CaGeTe2 (Pmn2_1) by HSE => calculated least direct gap 1.40 eV, calculated band gap with spin-orbit coupling 1.20 eV